Relaxed structures from a DFT study of N on O's site near the interface of SiO2 on the polar faces of GaN

They can include metastable forms and reference structures, such as a clean host or a free molecule. Learned potentials proposed many of the starting structures, and made any amorphous part.

A periodic cell (Ga79H6N76O72Si33, charge +3), relaxed in r2SCAN:
266
Lattice="11.4786 0 0 -0.4415 11.4701 0 0.483 -0.349 25.1699" pbc="T T T"
N 2.262 8.844 0.431
N 8.422 7.196 0.498
N 4.552 11.104 0.596
N 9.341 4.175 0.695
N 6.212 4.873 0.744
N 3.185 5.726 0.699
N 0.081 6.472 0.696
N 5.375 8.001 0.674
N 1.841 0.449 0.844
N 0.967 3.457 0.841
N 10.665 9.552 0.825
N 7.677 10.339 0.844
N 10.271 1.18 0.912
N 7.151 1.913 0.903
N 4.064 2.715 0.967
Ga 7.975 5.424 1.242
Ga 1.841 7.052 1.233
Ga 10.213 7.72 1.22
Ga 4.032 9.337 1.184
Ga 3.671 0.873 1.318
Ga 11.082 4.731 1.334
Ga 4.956 6.193 1.345
Ga 7.159 8.534 1.302
Ga 0.985 10.08 1.298
Ga 6.713 0.099 1.366
Ga 8.931 2.424 1.413
Ga 2.718 3.99 1.412
Ga 0.522 1.694 1.486
Ga 5.834 3.177 1.509
Ga 9.408 10.879 1.477
N 1.847 7.024 3.235
N 10.203 7.751 3.228
N 4.039 9.299 3.208
N 3.621 0.873 3.325
N 11.096 4.702 3.309
N 8.008 5.47 3.251
N 4.934 6.234 3.302
N 7.139 8.515 3.283
N 0.97 10.051 3.277
N 6.699 0.1 3.357
N 0.531 1.656 3.421
N 8.896 2.417 3.381
N 5.812 3.171 3.437
N 2.714 3.955 3.36
N 9.361 10.822 3.423
Ga 1.858 0.357 3.945
Ga 9.326 4.214 3.935
Ga 3.162 5.747 3.914
Ga 0.071 6.498 3.869
Ga 8.463 7.23 3.896
Ga 5.353 8.026 3.879
Ga 2.296 8.79 3.895
Ga 10.692 9.51 3.903
Ga 7.581 10.293 3.945
Ga 4.479 11.06 3.921
Ga 10.232 1.155 3.988
Ga 7.138 1.889 3.982
Ga 4.027 2.658 3.978
Ga 0.948 3.455 3.971
Ga 6.261 4.976 3.952
N 1.828 0.349 5.931
N 7.115 1.897 5.945
N 0.939 3.429 5.921
N 9.317 4.193 5.908
N 6.243 4.969 5.922
N 3.168 5.724 5.878
N 0.071 6.486 5.866
N 8.459 7.227 5.887
N 5.352 8.014 5.883
N 2.296 8.791 5.88
N 10.69 9.513 5.879
N 4.469 11.064 5.918
N 10.219 1.131 5.959
N 4.018 2.659 5.959
N 7.571 10.289 5.983
Ga 6.658 0.13 6.493
Ga 3.582 0.867 6.541
Ga 0.517 1.647 6.533
Ga 8.881 2.411 6.533
Ga 5.793 3.189 6.539
Ga 2.689 3.962 6.527
Ga 11.089 4.697 6.498
Ga 8.002 5.453 6.546
Ga 4.913 6.23 6.531
Ga 1.851 6.998 6.468
Ga 10.223 7.75 6.504
Ga 7.12 8.46 6.477
Ga 4.047 9.284 6.535
Ga 0.956 10.032 6.528
Ga 9.396 10.792 6.472
N 1.88 6.998 8.411
N 6.68 0.114 8.537
N 3.571 0.858 8.547
N 0.49 1.626 8.514
N 8.852 2.38 8.49
N 5.781 3.185 8.521
N 2.652 3.967 8.493
N 11.076 4.667 8.459
N 7.983 5.439 8.527
N 4.919 6.233 8.52
N 10.213 7.751 8.484
N 7.133 8.468 8.534
N 4.068 9.296 8.548
N 0.931 10.019 8.523
N 9.379 10.748 8.505
Ga 7.58 10.282 8.686
Ga 3.982 2.706 9.045
Ga 0.115 6.465 8.964
Ga 1.775 0.331 9.116
Ga 10.178 1.102 9.058
Ga 0.907 3.416 9.144
Ga 9.321 4.155 9.107
Ga 8.487 7.191 9.134
Ga 5.364 7.986 9.147
Ga 2.273 8.746 9.099
Ga 4.484 11.089 9.134
Ga 7.1 1.913 9.162
Ga 6.215 4.963 9.184
Ga 3.148 5.728 9.161
Ga 10.686 9.477 9.216
N 0.198 6.455 10.832
N 10.105 1.028 10.963
N 3.907 2.724 10.98
N 2.342 8.741 11.047
N 7.036 1.991 11.121
N 9.327 4.095 11.06
N 3.169 5.715 11.109
N 8.52 7.093 11.121
N 1.722 0.323 11.154
N 0.837 3.381 11.187
N 6.175 5.003 11.219
N 5.399 8.044 11.195
N 4.409 11.158 11.22
N 10.776 9.409 11.312
Ga 3.441 0.973 11.437
Ga 4.043 9.322 11.538
Ga 11.054 4.791 11.582
Ga 0.349 1.581 11.689
Ga 8.855 2.333 11.706
Ga 5.629 3.248 11.679
Ga 10.345 7.511 11.675
Ga 2.621 3.97 11.816
Ga 8.01 5.299 11.77
Ga 1.837 6.958 11.775
Ga 7.16 8.162 11.804
Ga 1.104 9.96 11.891
Ga 4.827 6.23 11.959
Ga 9.74 10.887 11.992
Ga 6.157 0.709 12.193
N 8.196 9.746 12.398
O 10.62 6.035 13.025
O 5.19 2.129 13.244
O 11.147 0.497 13.295
H 2.65 3.89 13.336
H 1.633 7.005 13.288
N 7.57 9.337 13.412
O 9.049 2.089 13.498
O 6.885 -0.044 13.57
O 8.186 5.363 13.562
O 1.721 9.948 13.585
O 4.953 6.472 13.758
Si 9.607 5.655 14.259
Si 10.009 1.134 14.357
Si 7.266 10.675 14.689
O 3.319 8.181 14.797
O 9.171 -0.178 14.905
Si 5.112 2.556 14.87
O 6.186 3.768 14.943
Si 2.533 9.592 14.93
O 3.71 10.727 15.015
O 10.185 4.395 15.054
Si 4.067 6.772 15.101
O 9.638 6.993 15.18
O 3.623 3.027 15.275
O 2.954 5.592 15.256
O 10.749 1.874 15.552
O 1.087 3.713 15.723
O 5.552 1.305 15.786
Si 2.63 4.155 15.931
O 6.234 10.383 15.863
Si 11.014 3.409 16.035
O 7.501 5.951 16.042
Si 4.81 11.206 16.1
Si 6.908 4.431 16.24
O 1.628 9.6 16.247
Si 8.629 7.08 16.447
O 4.907 6.902 16.509
O 8.309 8.678 16.615
O 8.024 3.391 16.754
O 10.63 9.961 16.879
O 5.747 4.581 17.356
O 2.83 4.251 17.499
Si 0.631 9.649 17.511
Si 9.158 9.759 17.534
O 10.464 3.516 17.56
O 4.295 10.911 17.576
O 8.27 11.103 17.715
Si 5.381 6.086 17.872
O 9.242 6.613 17.86
Si 8.925 3.327 18.12
O 0.628 8.22 18.285
O 1.09 10.844 18.515
O 6.724 6.618 18.648
O 8.682 1.939 18.889
Si 2.889 4.981 18.932
O 4.173 5.985 18.926
Si 8.148 0.42 19.049
O 9.464 9.259 19.038
Si 5.003 -0.106 19.126
O 8.432 4.516 19.106
Si 8.24 6.128 19.064
O 6.557 0.325 19.162
O 1.575 5.88 19.203
O 4.145 1.242 19.376
Si 1.079 7.37 19.604
O 3.071 3.758 19.946
Si 1.329 -0.043 20.031
O 4.158 10.086 20.055
O 1.726 1.518 20.192
Si 3.21 2.197 20.31
O 2.324 8.16 20.256
Si 9.562 10.176 20.391
O 8.288 11.167 20.381
O 10.832 11.164 20.436
O 8.675 6.773 20.459
O 11.313 7.179 20.646
Si 2.957 9.464 20.975
O 1.829 10.623 21.065
Si 9.869 7.441 21.326
O 9.633 9.036 21.517
O 3.925 2.262 21.751
O 5.348 0.074 22.309
O 3.263 8.993 22.508
Si 4.808 1.486 22.836
O 9.702 6.779 22.827
O 5.731 8.953 23.395
O 4.914 4.48 23.482
O 11.046 4.559 23.536
O 2.307 5.016 23.541
O 1.128 7.62 23.471
O 6.014 2.231 23.636
O 9.724 2.212 23.623
O 8.347 4.434 23.628
O 6.96 6.556 23.631
O 1.089 1.19 23.73
Ga 5.573 10.693 23.746
O 7.758 -0.25 23.812
O 4.248 6.909 23.787
O 8.307 8.626 23.809
Si 2.263 8.698 23.77
O 9.886 10.646 23.844
Ga 0.742 5.878 23.892
Si 8.519 7.038 23.912
O 1.56 10.175 23.878
O 3.679 0.973 23.96
Si 9.764 3.756 24.033
Ga 6.587 4.007 23.954
Ga 10.822 0.889 24.093
Si 3.754 5.374 24.061
Si 5.716 7.546 24.06
Si 2.267 0.254 24.245
Si 8.414 10.157 24.234
H 7.595 1.533 25.045
H 1.459 3.048 24.986
H 11.093 9.337 24.978
H 4.648 2.398 25.122

A periodic cell (Ga79H6N76O72Si33, charge +4, net moment 1 μB), relaxed in r2SCAN:
266
Lattice="11.4786 0 0 -0.4415 11.4701 0 0.483 -0.349 25.1699" pbc="T T T"
N 2.308 8.854 0.427
N 8.479 7.224 0.532
N 4.594 11.131 0.592
N 9.399 4.202 0.719
N 3.249 5.74 0.732
N 0.138 6.481 0.715
N 5.414 8.036 0.681
N 6.288 4.96 0.789
N 10.709 9.569 0.842
N 1.879 0.458 0.854
N 10.311 1.194 0.91
N 7.203 1.955 0.88
N 4.119 2.735 0.925
N 1.023 3.471 0.859
N 7.719 10.371 0.851
Ga 4.07 9.37 1.213
Ga 3.713 0.896 1.328
Ga 8.067 5.465 1.322
Ga 1.891 7.072 1.26
Ga 10.279 7.741 1.259
Ga 7.206 8.57 1.332
Ga 1.029 10.088 1.326
Ga 6.76 0.139 1.371
Ga 8.986 2.446 1.438
Ga 2.773 3.998 1.442
Ga 11.146 4.747 1.372
Ga 5 6.252 1.414
Ga 0.56 1.708 1.5
Ga 5.888 3.22 1.48
Ga 9.454 10.898 1.497
N 4.102 9.328 3.221
N 6.76 0.135 3.338
N 3.687 0.903 3.319
N 11.165 4.729 3.334
N 8.082 5.506 3.291
N 4.998 6.272 3.341
N 1.914 7.052 3.253
N 10.267 7.78 3.256
N 7.2 8.544 3.289
N 1.034 10.074 3.291
N 0.591 1.684 3.428
N 8.963 2.446 3.395
N 5.88 3.207 3.409
N 2.783 3.983 3.375
N 9.426 10.851 3.426
Ga 0.139 6.527 3.91
Ga 5.427 8.067 3.938
Ga 2.363 8.82 3.934
Ga 1.926 0.382 3.964
Ga 10.3 1.173 4.032
Ga 7.199 1.911 4.002
Ga 4.105 2.683 3.996
Ga 1.018 3.474 4.004
Ga 9.399 4.24 3.979
Ga 6.33 5 3.987
Ga 3.226 5.775 3.957
Ga 8.525 7.275 3.953
Ga 10.755 9.546 3.952
Ga 7.644 10.327 3.972
Ga 4.555 11.091 3.953
N 1.911 0.384 5.923
N 7.187 1.917 5.945
N 1.016 3.462 5.943
N 9.391 4.242 5.931
N 6.319 5 5.936
N 3.241 5.762 5.909
N 0.144 6.522 5.889
N 8.52 7.279 5.917
N 5.439 8.053 5.912
N 2.364 8.829 5.903
N 10.76 9.56 5.909
N 7.647 10.327 5.932
N 4.559 11.094 5.923
N 10.3 1.164 5.981
N 4.096 2.694 5.953
Ga 11.164 4.733 6.54
Ga 1.919 7.042 6.508
Ga 10.286 7.795 6.54
Ga 6.766 0.133 6.574
Ga 3.666 0.895 6.561
Ga 0.607 1.672 6.576
Ga 8.95 2.451 6.55
Ga 5.873 3.216 6.564
Ga 2.769 3.992 6.561
Ga 8.068 5.508 6.598
Ga 4.998 6.273 6.572
Ga 7.201 8.554 6.578
Ga 4.124 9.32 6.575
Ga 1.027 10.087 6.578
Ga 9.424 10.823 6.555
N 6.784 0.128 8.539
N 3.662 0.894 8.516
N 0.625 1.664 8.537
N 8.938 2.444 8.48
N 5.864 3.216 8.512
N 2.739 4.002 8.515
N 11.161 4.71 8.495
N 5.004 6.26 8.548
N 1.948 7.04 8.451
N 10.288 7.791 8.497
N 7.216 8.55 8.548
N 9.449 10.805 8.51
N 8.052 5.494 8.563
N 4.143 9.314 8.555
N 1.031 10.09 8.56
Ga 10.289 1.166 9.032
Ga 0.176 6.513 8.999
Ga 7.184 1.936 9.147
Ga 4.075 2.712 9.073
Ga 9.392 4.206 9.146
Ga 2.354 8.802 9.135
Ga 4.566 11.127 9.14
Ga 1.929 0.392 9.239
Ga 0.996 3.45 9.197
Ga 6.285 4.968 9.247
Ga 3.233 5.762 9.163
Ga 8.539 7.268 9.181
Ga 5.472 8.02 9.194
Ga 10.764 9.538 9.215
Ga 7.694 10.334 9.174
N 10.258 1.179 10.913
N 0.254 6.513 10.88
N 4.011 2.745 10.959
N 7.146 1.938 11.1
N 9.385 4.192 11.09
N 3.254 5.757 11.13
N 2.393 8.803 11.098
N 4.56 11.142 11.13
N 0.927 3.431 11.237
N 8.544 7.248 11.158
N 5.494 8.035 11.218
N 10.804 9.477 11.249
N 7.759 10.35 11.154
N 1.95 0.403 11.3
N 6.237 4.938 11.255
Ga 4.149 9.338 11.498
Ga 11.124 4.835 11.641
Ga 6.817 0.15 11.718
Ga 0.461 1.57 11.711
Ga 8.941 2.403 11.689
Ga 5.744 3.105 11.749
Ga 1.923 7.015 11.712
Ga 10.373 7.596 11.685
Ga 9.566 10.905 11.698
Ga 3.769 1.037 11.773
Ga 2.748 3.976 11.78
Ga 8.037 5.431 11.765
Ga 7.283 8.564 11.783
Ga 1.097 10.04 11.924
Ga 4.961 6.251 11.976
O 10.665 6.073 13.073
O 10.94 0.281 13.219
O 4.907 2.016 13.217
H 2.809 3.965 13.316
H 1.759 6.927 13.28
O 8.895 1.928 13.44
O 6.187 11.195 13.462
O 8.185 5.392 13.551
N 7.32 8.976 13.713
O 1.419 9.73 13.66
O 4.885 6.423 13.79
Si 9.843 0.938 14.282
Si 9.608 5.61 14.256
Si 7.031 10.501 14.627
Si 4.936 2.448 14.82
O 3.159 8.072 14.808
O 8.493 11.145 14.84
O 6.041 3.65 14.868
O 10.111 4.246 14.926
Si 2.348 9.478 14.938
O 3.499 10.641 14.963
Si 3.955 6.685 15.095
O 2.823 5.497 15.197
O 3.471 2.934 15.292
O 9.629 6.853 15.289
O 10.607 1.705 15.464
O 0.96 3.563 15.66
O 5.374 1.214 15.759
O 6.021 10.303 15.847
Si 10.88 3.241 15.937
Si 2.474 4.065 15.896
O 7.379 5.844 16.025
Si 4.608 11.12 16.046
Si 6.767 4.322 16.169
O 1.513 9.497 16.297
O 4.759 6.801 16.525
Si 8.519 6.947 16.459
O 8.156 8.534 16.616
O 7.882 3.286 16.692
O 10.474 9.849 16.844
O 5.603 4.468 17.291
O 10.327 3.384 17.461
O 2.633 4.233 17.464
Si 0.463 9.555 17.503
Si 8.999 9.643 17.491
O 4.075 10.825 17.526
O 8.098 10.976 17.661
Si 5.262 5.959 17.86
O 9.113 6.503 17.889
Si 8.798 3.209 18.044
O 0.481 8.136 18.291
O 0.889 10.75 18.522
O 6.598 6.459 18.672
O 8.558 1.82 18.812
Si 2.737 4.921 18.909
O 4.059 5.864 18.928
Si 4.829 -0.15 19.042
Si 7.978 0.323 18.967
O 9.321 9.171 19.009
O 6.38 0.284 19.066
O 8.324 4.373 19.074
Si 8.123 5.982 19.074
O 1.45 5.831 19.236
O 3.958 1.193 19.297
Si 0.962 7.324 19.607
O 2.877 3.676 19.908
Si 1.131 -0.137 20.026
O 1.514 1.433 20.139
O 4.019 10.097 20.063
Si 2.989 2.111 20.215
O 2.216 8.113 20.26
O 8.088 11.075 20.319
Si 9.365 10.092 20.354
O 8.579 6.599 20.49
O 10.647 11.065 20.471
O 11.208 7.17 20.663
Si 2.827 9.434 20.954
O 1.67 10.566 21.067
Si 9.747 7.378 21.3
O 9.396 8.952 21.488
O 3.675 2.123 21.686
O 5.472 0.125 22.288
O 3.219 9.012 22.495
Si 4.645 1.423 22.71
O 9.702 6.785 22.845
O 5.862 2.312 23.396
O 5.691 8.954 23.38
O 11.135 4.529 23.545
O 1.164 7.582 23.481
O 4.983 4.352 23.584
O 8.472 4.5 23.612
O 2.374 4.952 23.583
O 1.1 1.192 23.744
O 9.732 2.221 23.666
O 6.989 6.518 23.684
O 4.349 6.813 23.748
O 7.768 -0.246 23.818
Si 2.251 8.703 23.775
O 9.896 10.632 23.829
Ga 5.585 10.696 23.772
O 3.684 0.86 23.92
Ga 0.811 5.851 23.913
O 8.242 8.618 23.856
O 1.501 10.15 23.908
Ga 6.73 4.477 24.012
Si 8.58 7.054 23.962
Ga 10.831 0.88 24.09
Si 9.844 3.763 24.063
Si 3.806 5.323 24.115
Si 5.737 7.571 24.086
Si 8.428 10.162 24.244
Si 2.243 0.223 24.263
H 7.711 1.574 25.024
H 1.509 3.072 25.004
H 11.143 9.345 24.995
H 4.671 2.426 25.079

A periodic cell (Ga79H6N76O72Si33, charge +2, net moment 1 μB), relaxed in r2SCAN:
266
Lattice="11.4786 0 0 -0.4415 11.4701 0 0.483 -0.349 25.1699" pbc="T T T"
N 2.287 8.845 0.437
N 8.444 7.195 0.512
N 4.581 11.107 0.604
N 9.368 4.175 0.701
N 6.235 4.873 0.746
N 3.209 5.728 0.71
N 0.106 6.474 0.709
N 5.397 8.005 0.685
N 1.872 0.453 0.848
N 0.995 3.46 0.846
N 10.693 9.555 0.834
N 10.301 1.18 0.915
N 7.182 1.917 0.904
N 7.707 10.346 0.856
N 4.094 2.715 0.964
Ga 1.867 7.056 1.249
Ga 10.24 7.725 1.238
Ga 4.057 9.341 1.201
Ga 3.701 0.875 1.332
Ga 11.11 4.732 1.348
Ga 8 5.423 1.253
Ga 7.183 8.539 1.317
Ga 1.014 10.083 1.309
Ga 6.742 0.104 1.378
Ga 8.963 2.425 1.426
Ga 2.748 3.99 1.422
Ga 4.983 6.195 1.357
Ga 0.552 1.696 1.493
Ga 5.863 3.178 1.515
Ga 9.44 10.882 1.493
N 1.883 7.035 3.245
N 10.238 7.761 3.241
N 4.073 9.305 3.217
N 3.659 0.878 3.329
N 11.133 4.709 3.317
N 8.044 5.479 3.255
N 4.969 6.242 3.308
N 7.173 8.523 3.29
N 1.007 10.059 3.283
N 6.736 0.107 3.358
N 0.569 1.664 3.423
N 8.937 2.424 3.39
N 5.85 3.177 3.438
N 2.75 3.963 3.365
N 9.4 10.83 3.433
Ga 9.363 4.225 3.947
Ga 3.197 5.755 3.928
Ga 0.108 6.507 3.885
Ga 8.498 7.24 3.912
Ga 5.388 8.034 3.896
Ga 2.331 8.802 3.917
Ga 10.732 9.521 3.927
Ga 4.519 11.066 3.937
Ga 1.897 0.363 3.957
Ga 10.276 1.162 4.007
Ga 7.177 1.894 3.992
Ga 4.065 2.664 3.988
Ga 0.986 3.46 3.985
Ga 6.298 4.983 3.96
Ga 7.618 10.301 3.959
N 1.879 0.36 5.929
N 7.163 1.904 5.947
N 0.983 3.439 5.928
N 9.361 4.216 5.912
N 6.288 4.981 5.919
N 3.208 5.739 5.886
N 0.115 6.502 5.873
N 8.501 7.244 5.895
N 5.394 8.025 5.891
N 2.335 8.809 5.897
N 10.74 9.532 5.899
N 4.52 11.07 5.922
N 10.276 1.144 5.973
N 4.061 2.669 5.955
N 7.617 10.301 5.973
Ga 6.709 0.135 6.512
Ga 8.932 2.429 6.531
Ga 5.838 3.2 6.539
Ga 2.735 3.972 6.54
Ga 11.138 4.712 6.512
Ga 4.958 6.238 6.544
Ga 1.894 7.015 6.49
Ga 10.267 7.766 6.52
Ga 7.162 8.482 6.495
Ga 9.433 10.805 6.494
Ga 3.632 0.874 6.553
Ga 0.583 1.654 6.561
Ga 8.04 5.472 6.564
Ga 4.09 9.295 6.559
Ga 1.004 10.059 6.571
N 1.923 7.021 8.428
N 6.735 0.128 8.543
N 3.639 0.867 8.526
N 0.585 1.634 8.535
N 8.92 2.415 8.474
N 5.833 3.197 8.499
N 2.705 3.979 8.492
N 11.134 4.692 8.466
N 8.02 5.468 8.541
N 4.969 6.233 8.52
N 10.26 7.776 8.491
N 7.174 8.491 8.53
N 9.422 10.774 8.516
N 4.113 9.303 8.56
N 0.991 10.066 8.569
Ga 7.63 10.296 8.754
Ga 10.257 1.14 9.039
Ga 0.159 6.49 8.991
Ga 7.163 1.948 9.131
Ga 4.036 2.702 9.056
Ga 9.374 4.193 9.106
Ga 8.529 7.225 9.149
Ga 2.314 8.768 9.135
Ga 1.896 0.371 9.226
Ga 0.964 3.434 9.169
Ga 6.249 4.954 9.216
Ga 3.196 5.739 9.167
Ga 5.409 7.983 9.16
Ga 10.736 9.505 9.233
Ga 4.526 11.106 9.162
N 10.214 1.103 10.927
N 3.975 2.739 10.941
N 0.23 6.496 10.861
N 9.369 4.176 11.049
N 7.137 1.972 11.084
N 3.211 5.739 11.1
N 8.541 7.196 11.136
N 2.369 8.776 11.09
N 0.885 3.407 11.199
N 6.207 4.937 11.239
N 5.441 8.001 11.188
N 4.562 11.13 11.204
N 1.927 0.385 11.284
N 10.781 9.459 11.3
Ga 4.107 9.311 11.498
Ga 11.105 4.823 11.606
Ga 0.448 1.573 11.71
Ga 8.946 2.402 11.665
Ga 5.688 3.125 11.737
Ga 8.02 5.365 11.748
Ga 10.375 7.556 11.697
Ga 6.73 0.288 11.844
Ga 3.715 1.054 11.777
Ga 2.698 3.975 11.794
Ga 1.889 6.974 11.796
Ga 7.205 8.332 11.778
Ga 1.12 10.017 11.928
N 7.74 10.302 11.941
Ga 9.655 10.911 11.864
Ga 4.881 6.205 11.965
O 10.614 6.05 13.05
O 4.806 2.121 13.229
N 7.413 9.635 13.175
O 11.084 0.412 13.26
H 2.686 3.948 13.318
H 1.674 6.95 13.305
O 9.138 2.163 13.448
O 8.148 5.398 13.538
O 6.758 0.466 13.623
O 1.483 9.814 13.674
O 4.895 6.45 13.774
Si 9.987 1.113 14.311
Si 9.564 5.653 14.251
Si 7.101 10.875 14.502
O 9.051 -0.131 14.848
Si 4.919 2.514 14.841
O 3.277 8.182 14.82
O 6.061 3.687 14.883
O 10.065 4.358 15.041
Si 2.412 9.545 14.951
O 3.54 10.734 14.976
Si 4.013 6.767 15.109
O 9.58 6.957 15.214
O 3.469 3.029 15.322
O 2.881 5.611 15.303
O 10.734 1.836 15.522
O 0.967 3.774 15.707
O 6.109 10.406 15.668
O 5.347 1.306 15.822
Si 2.511 4.175 15.949
Si 10.917 3.383 16.006
O 7.416 5.874 16.021
Si 4.689 11.183 16.029
Si 6.791 4.359 16.181
O 1.571 9.538 16.311
Si 8.536 7.005 16.449
O 4.853 6.893 16.522
O 7.899 3.32 16.727
O 8.191 8.586 16.656
O 10.533 9.887 16.862
O 5.628 4.532 17.298
O 10.35 3.466 17.528
O 2.676 4.225 17.524
Si 0.525 9.594 17.526
Si 9.054 9.69 17.512
O 4.253 10.813 17.523
O 8.155 11.027 17.687
Si 5.301 6.032 17.855
O 9.157 6.52 17.857
Si 8.815 3.265 18.081
O 0.537 8.168 18.31
O 0.958 10.799 18.536
O 6.644 6.533 18.655
O 8.599 1.872 18.847
O 4.096 5.929 18.918
Si 8.052 0.362 19.012
Si 2.805 4.938 18.952
O 9.398 9.229 19.028
Si 4.917 -0.158 19.063
O 6.461 0.295 19.139
O 8.328 4.432 19.099
Si 8.16 6.045 19.062
O 4.037 1.18 19.301
O 1.499 5.835 19.265
Si 1.01 7.334 19.625
O 3.005 3.702 19.95
O 4.08 10.058 20.029
Si 1.239 -0.092 20.055
O 1.664 1.463 20.227
Si 3.157 2.136 20.287
O 2.269 8.116 20.259
Si 9.471 10.14 20.381
O 8.195 11.126 20.352
O 8.617 6.69 20.454
O 10.745 11.125 20.485
O 11.249 7.168 20.671
Si 2.901 9.427 20.964
O 1.752 10.562 21.07
Si 9.79 7.404 21.317
O 9.509 8.992 21.503
O 3.939 2.198 21.696
O 5.362 0.043 22.314
O 3.254 8.966 22.49
Si 4.824 1.466 22.81
O 9.668 6.759 22.826
O 5.732 8.949 23.402
O 4.921 4.469 23.493
O 11.057 4.57 23.538
O 1.13 7.625 23.493
O 6.031 2.225 23.598
O 9.757 2.21 23.627
O 8.36 4.415 23.636
O 2.321 5.017 23.554
O 6.966 6.548 23.649
O 1.111 1.185 23.734
O 7.782 -0.255 23.819
O 4.262 6.905 23.797
O 8.309 8.622 23.84
Si 2.279 8.694 23.776
O 9.908 10.636 23.843
Ga 5.596 10.69 23.761
Ga 0.758 5.879 23.907
Si 8.521 7.034 23.935
O 1.593 10.177 23.885
O 3.698 0.984 23.951
Si 9.784 3.753 24.04
Ga 6.599 3.994 23.955
Ga 10.846 0.881 24.099
Si 3.77 5.371 24.075
Si 5.727 7.546 24.076
Si 8.437 10.156 24.248
Si 2.294 0.257 24.251
H 7.634 1.534 25.047
H 1.487 3.054 24.992
H 11.12 9.337 24.987
H 4.669 2.393 25.118
